Calculated properties

According to r2SCAN+rVV10, BaMgGeBi (space group I4/mmm) has a formation energy of -0.51 eV per atom. According to r2SCAN, B3 Ba4 K1 N6 (space group Im-3m, no. 229) has a formation energy of -1.15 eV per atom. At the r2SCAN level, NaAu(SH)2 (space group C2) shows a formation energy of -0.46 eV per atom. At the rev-vdW-DF2 level, LuAsSe (space group P4/nmm) shows a formation energy of -1.38 eV per atom.